Simulation summary

GaIn3PAs3 in No. 8, (001) biaxial strain, ε = +1% | GW (G₀W₀@r2SCAN) | theoretical direct band gap 0.492 eV
MgIrSrBa in No. 160, (0001) biaxial strain, ε = +2.4% | HSE06 | theoretical band gap Eg 0.00 eV
C7H4I2Se in P21/m, on the lattice of C7H4Br2Se | rVV10 (remark: doubtful) | reciprocal of the direction-averaged inverse hole effective mass 1.134 m0
PtV5Nb3 in No. 44 | PET-OMat-S (machine-learned potential) | Voigt–Reuss–Hill shear modulus 42.31 GPa | aggregate Young's modulus Y (VRH) 117.9 GPa | νH 0.394 | longitudinal acoustic velocity (polycrystalline average) 5.248 km/s | speed of sound (shear waves, polycrystal) 2.198 km/s | elastic Debye temperature θD 297.8 K
TlSnAgS3 in No. 63, (001) biaxial strain, ε = +1.6% | MS-B86bl | cell volume per atom 25.4 Å^3/atom
Fe9Ge in No. 12, [001] axis strained uniaxially by +0.8% | PBEsol | longest Fe–neighbour distance in the first coordination sphere 2.909 Å | mean strain normal to the load axis -0.159 %
ordered Y2Sn2.5Ge0.5 in No. 12 | PBEsol | cell volume per atom 25.6 Å^3/atom
BiSnCu in No. 70 | PBEsol | theoretical band gap Eg 0.00 eV
SnMgSeTe in No. 156 | rVV10 | bulk modulus 26 GPa
LaPd4Ag in F-43m | LDA | mean density of states in a window of roughly ±0.2 eV centred on EF 0.744 states/eV per atom
Sr2TeI2 in No. 166 | PBEsol+D3(BJ) | me* 0.57 m0
bismuth disulfide in No. 12, pressure: 2 GPa | r2SCAN | me* 0.40 m0
Ni3PdTi2HfAs4 in No. 6 | LAK | mean density of states in a window of roughly ±0.4 eV centred on EF 0.344 states/eV per atom
Cd2PbSTe2 in No. 44 | PBEsol | me* 0.38 m0
NiSr3N2O in No. 123, biaxially strained by +1.5% in the (001) plane, cell otherwise fixed | PBEsol (remark: doubtful: the gap is so narrow that the bands may be inverted) | me* 2.89 m0
PbY4PTe2 in No. 74 | PET-OMAD-S (machine-learned potential) | formation enthalpy -1.24 eV atom⁻¹